DFT results

Compound	System	Theory	Mean coordination bond length ⟨Zn–O_lig⟩ [Å]	Mean zinc–oxygen distance for inner-sphere water ligands [Å]	Total number of HBs donated to the outer solvating waters	Count of accepted hydrogen bonds from outer-sphere water
[Zn(NO₃)(H₂O)₅]⁺ dissolved in water	octahedral, singlet, ligand bound by 1 O; ligand, in any protonation state: nitrate	B3LYP-D4/C-PCM with 12 explicit outer waters	2.225	2.122	9	5